DFT results

Formula & Symmetry & Method & Assured electron density-of-states effective mass (HSE06) [m₀] \\
\hline
SrBe2As2 & P-3m1 & a calculation of masses (PBEsol's bands fitted to HSE06's, without spin-orbit coupling) & 1.98 \\